DFT results

## amorphous Si4O5N2, reaction Si-N + HCl → Si-Cl + H-N of one molecule with one Si-N bond, at one 1.75 Å bond picked for a low transition state, with the attacked Si bonded to 2 O and 2 N, and the leaving N to 3 Si at angles of 115° and 129° to the bond
transition-state theory on r2SCAN+rVV10 results
remark: not checked against measurements; a learned potential made the glass; rough, as the saddle's unstable mode wasn't resolved; the attacked bond doesn't fully break; no tunnelling or back reaction
log10(A/s⁻¹) at 900 °C (ZPE term included in A): 11.7

## Zn2SiO4 glass, reaction Si-O + NH3 → Si-NH2 + H-O of one molecule with one Si-O bond, at one 1.63 Å bond picked as typical, with the attacked Si bonded to 4 O, and the leaving O to 1 Si and 2 Zn at angles of 124° and 129° to the bond
transition-state theory on r2SCAN+rVV10 results
remark: not checked against measurements; a learned potential made the glass; other bonds change too; includes the molecule's move from another atom, where it may react more easily; the attacked bond doesn't fully break; no tunnelling or back reaction
log10(A/s⁻¹) at 25 °C (ZPE term included in A): 14.3
log10(A/s⁻¹) at 400 °C (ZPE term included in A): 13.5
log10(A/s⁻¹) at 900 °C (ZPE term included in A): 13.3

## low-k organosilicate glass (SiCOH) with a 1:1 CH3:Si ratio (Si22C22O33H66 supercell), reaction Si-CH3 + H2S → Si-SH + CH4 of one molecule with one Si-CH3 bond, at one 1.85 Å bond picked for a low product, with the attacked Si bonded to 2 O and 2 C, and the leaving C to 3 H and 1 Si at angles of 111°, 111° and 112° to the bond
transition-state theory on r2SCAN+rVV10 results
remark: not checked against measurements; the glass is a bond-switching model; no tunnelling or back reaction
log10(A/s⁻¹) at 900 °C (ZPE term included in A): 13.0

## porous OSG (SiCOH) network of composition Si27C18O45H54 with three Si atoms for every two methyl groups, reaction Si-O + H2S → Si-SH + H-O of one molecule with one Si-O bond, at one 1.62 Å bond picked as typical, with the attacked Si bonded to 3 O and 1 C, and the leaving O to 2 Si at an angle of 141° to the bond
transition-state theory on r2SCAN+rVV10 results
remark: not checked against measurements; the glass is a bond-switching model; rough, as the saddle's unstable mode wasn't resolved; no tunnelling or back reaction
log10(A/s⁻¹) at 25 °C (ZPE term included in A): 9.7
lg k at 400 °C (rate constant k in s⁻¹, reactant molecule already beside the bond): -5.4
log10 per-bond rate (s⁻¹, equilibrated with 1 bar of gas, 400 °C): -9.0
log10(A/s⁻¹) at 400 °C (ZPE term included in A): 9.8
lg k at 900 °C (rate constant k in s⁻¹, reactant molecule already beside the bond): 1.1
log10 per-bond rate (s⁻¹, equilibrated with 1 bar of gas, 900 °C): -3.0